DFT results

Within r2SCAN+rVV10, tetragonal La5GeS4 in #87 is found to have a mean Bader atomic volume of lanthanum of 22.9 Å³, a mean Bader atomic volume of germanium of 34.3 Å³ and a mean Bader atomic volume of sulfur of 28.8 Å³.
Within r²SCAN, tetragonal scandium aluminum germanide (ScAlGe2) in #123 is found to have an interband ε_2 at 0.5 eV of 67, an interband ε_2 at 0.75 eV of 56, an interband ε_2 at 1 eV of 35, an interband ε_2 at 1.25 eV of 34, an interband ε_2 at 1.5 eV of 31 and an interband ε_2 at 2 eV of 21.
Ba2Pa2O7 in Imma was studied in r²SCAN, where its CBM effective mass equals 7.40 m_0.
NaIn(TeO3)2 in Pbca was studied in r²SCAN, where its Te–O nearest-neighbor distance equals 1.85 Å, its In–O nearest-neighbor distance equals 2.12 Å and its Na–O nearest-neighbor distance equals 2.43 Å.
Within r2SCAN shifted to the HSE06 gap, monoclinic barium molybdenum oxide (BaMo3O10) in #14 is found to have a static refractive index n(0) of 2.20, an optical permittivity ε_opt of 4.83, a 589 nm refractive index of 2.28, a Δn(λ → ∞) of 0.075, a birefringence (λ = 589 nm) of 0.085 and a V-number of 20.
Within r²SCAN, rhombohedral SrCs2As2O6 in #166 is found to have an As–O nearest-neighbor distance of 1.69 Å, a Sr–O nearest-neighbor distance of 2.49 Å and a Cs–O nearest-neighbor distance of 3.22 Å.
Within r2SCAN shifted to the HSE06 gap, monoclinic Ba2ZnP2O8 in #12 is found to have a photon energy hν at the 1 per micron onset of direct absorption of 6.63 eV, a calculated absorption onset energy minus bandgap of 1.20 eV, a photon energy hν at the 10 per micron onset of direct absorption of 7.40 eV, a direct-transition absorption coefficient α(589 nm) of 0.00 per μm and an ideal solar conversion efficiency of a 0.5 micron thick PV cell without phonon-assisted absorption of 0.0 %.
Within r²SCAN, cubic sodium magnesium rhodium hydride (NaMgRhH6) in #216 is found to have a CBM effective mass of 0.50 m_0.